First-principles data

PBEsol predicts that RbTcF6 in Fm-3m (+2% biaxial strain in the (110) plane) has an atomic volume of 25.8 Å³ per atom.

PBEsol gives Hf3MoCN3 in Pm-3m, cubic a N(E) within ~0.2 eV of E$_F$ of 0.460 states/eV per atom, a spin polarization near the Fermi level of 10.60 %, a G$_{VRH}$ of 164.4 GPa, a VRH Young's modulus of 413.6 GPa, an elastic stiffness c11 of 586.8 GPa and an elastic stiffness c12 of 133.6 GPa.

PET-OMAD-S (machine-learned potential) predicts that Hf3TiCN3 in Pmm2 has a G$_{VRH}$ of 163.8 GPa, a VRH Young's modulus of 401.5 GPa, a polycrystalline Poisson's ratio ν (Hill average) of 0.225, a longitudinal wave velocity of the polycrystalline aggregate of 6.229 km s⁻¹, a v$_t$ (polycrystal) of 3.709 km s⁻¹ and a θ$_D$ from elastic constants of 547.9 K.

r2SCAN predicts that Fr2NbOF5 in I4mm (-1.5% uniaxial strain along [100]) has an atomic volume of 22.9 Å³ per atom.